DFT results

Compound  Symmetry  Case  Functional  Remark  Result
zinc-blende SiGe  F-43m  vacancy of Si, an ordered alloy, charge +1, spin 1/2, about C3v symmetry, nucleus: Si with 4 Ge at 2.40 to 2.43 Å, 5.95 Å from the atom with the most spin, mean of 3 alike  HSE06  sensitive to the k-mesh  net spin on the atom (in its Voronoi cell) 0.022 electrons; net s spin on the atom (in its PAW sphere) 0.001 electrons; net p spin on the atom (in its PAW sphere) 0.009 electrons
Al(hfac)(CH3) adsorbed on Cu(111)  -  hfac: hexafluoroacetylacetonate  RPBE//rev-vdW-DF2  the same calculation in rev-vdW-DF2 missed its lab check  formation energy (against Al(s), CH4(g), H2O(g), HF(g) and H2(g)) 10.63 eV
a-Ga-Zn-O (cation ratio Ga:Zn = 2:1)  -  Zn atom (neighbours O at 1.92, 1.96, 1.97 and 1.99 Å; H at 1.77 Å; nearest metal Ga at 2.91 Å; 1.77 Å from the defect) at an O vacancy holding two H (charge +1; as two H on metals; the missing O was bonded to 2 Ga and 2 Zn; nearest metals Ga at 2.2 Å, Zn at 2.4 Å, Ga at 2.4 Å, Zn at 2.6 Å and Ga at 3.6 Å)  r2SCAN  a learned potential made the glass; the isotropic part lacks core polarization; this form is never the stable one in HSE06  isotropic ⁶⁷Zn hyperfine coupling -38.8 MHz; principal ⁶⁷Zn hyperfine value (smallest in size) -23.8 MHz; principal ⁶⁷Zn hyperfine value (middle in size) -37.4 MHz; principal ⁶⁷Zn hyperfine value (largest in size) -55.1 MHz
amorphous Ga-Zn oxide (Ga:Zn = 5:1)  -  O atom (neighbours Ga at 1.76 Å (which has 3 O), Ga at 1.79 Å (4 O); 2.21 Å from the defect) at an O vacancy holding one H (charge +1; as H on metal; the missing O was bonded to 3 Ga; nearest metals Ga at 1.7 Å, Ga at 1.8 Å, Ga at 2.2 Å, Ga at 3.5 Å and Ga at 3.5 Å)  HSE06 on r2SCAN geometries  such values missed their lab check; a learned potential made the glass; the sign means little, as η is near 1  quadrupole coupling C_Q of ¹⁷O -5.38 MHz; field-gradient asymmetry η 0.95
Ni3Si  Pm-3m, no. 221  nickel interstitial  RPBE  the same calculation in r2SCAN missed its lab check on diffusion in compounds; uses lower magnetic states in which it wasn't relaxed  migration barrier 0.18 eV; activation energy of diffusion, formation plus migration (stoichiometric crystal at 300 °C) 3.24 eV
amorphous In-Zn oxide (In:Zn = 1:1)  -  O atom (bonded to 1 In and 3 Zn at 2.00 to 2.06 Å), defect-free, quenched sample 3  r2SCAN with semicore states  such values missed their lab check; a learned potential made the glass  quadrupole coupling C_Q of ¹⁷O -2.47 MHz
amorphous InGaZnO4  -  Ga atom (bonded to 4 O; 3.89 Å from the defect) at an O vacancy holding one H (charge -1; as H on metal; the missing O was bonded to 2 Ga and 1 Zn; nearest metals In at 2.0 Å, In at 2.1 Å, In at 2.4 Å, Ga at 2.8 Å and Ga at 3.5 Å)  r2SCAN  not checked against measurements; a learned potential made the glass; it may ionize in a larger cell; metals trap two of the electrons, and in HSE06 such forms are almost never as stable as charge +1; without the cell's charged background, about 0.2 eV higher per unit of positive charge; with the core hole its sign may differ  initial-state Ga 1s binding-energy shift (relative to its element's mean in the defect-free film) 0.19 eV; initial-state Ga 1s binding-energy shift (relative to the same atom without the defect) -0.29 eV
the gas-phase reaction Ga(nacnac) → Ga + nacnac  -  nacnac: N,N'-dimethyl-2,4-pentanediiminato  a collision-limit estimate on r2SCAN-D4//PBE0-D3(BJ)  not checked against measurements  log10 of an upper bound on the high-pressure rate constant in s⁻¹ (200 °C) -24.6; log10 of an upper bound on the high-pressure rate constant in s⁻¹ (300 °C) -17.1; log10 of an upper bound on the high-pressure rate constant in s⁻¹ (400 °C) -11.9
Ga2O3  C2/m, no. 12  β-gallia-type structure, axes b < c < a, β = 104°, in shear on (100) along [011], other stresses relaxed  r2SCAN  -  shear modulus (at small strain) 88 GPa
amorphous In-Ga-Zn oxide (In:Ga:Zn = 3:1:2)  -  O atom (bonded to 3 In and 1 Ga; 2.59 Å from the defect) at an O vacancy holding one H (charge -1; as H on metal; the missing O was bonded to 4 In; nearest metals In at 1.9 Å, In at 2.0 Å, In at 2.3 Å, In at 2.3 Å and Ga at 3.5 Å)  r2SCAN  not checked against measurements; a learned potential made the glass; metals trap two of the electrons, and in HSE06 such forms are almost never as stable as charge +1; without the cell's charged background, about 0.2 eV higher per unit of positive charge; with the core hole its sign may differ  initial-state O 1s binding-energy shift (relative to its element's mean in the defect-free film) 0.49 eV; initial-state O 1s binding-energy shift (relative to the same atom without the defect) -0.12 eV
α-cristobalite SiO2(101) with 4.9 single silanols per nm²  -  band of the Si-O stretch of OH bonded to Si (mixed with the motion of the slab's own bonds; the lower in wavenumber of 2 such; one mode per cell) at the reacting site after the step O-H* + SiMe2(NMe2)2 → O-SiMe(NMe2)2* + CH4, 1.6 nm² cell  PBEsol  not checked against measurements; the product may have lower forms; rough, from few k-points  infrared intensity (per cell, summed over both in-plane directions) 220 km/mol
Ca3Pd  Pnma, no. 62  r2SCAN structure, axes c < a < b  HSE06  -  ballistic conductance per area (across the (001) plane) 0.324 ×10¹⁵ S/m²; ballistic conductance per area (across the (100) plane) 0.308 ×10¹⁵ S/m²; ballistic conductance per area (across the (010) plane) 0.266 ×10¹⁵ S/m²; ballistic conductance per area (across the (110) plane) 0.297 ×10¹⁵ S/m²; ballistic conductance per area (across the (101) plane) 0.308 ×10¹⁵ S/m²; ballistic conductance per area (across the (011) plane) 0.307 ×10¹⁵ S/m²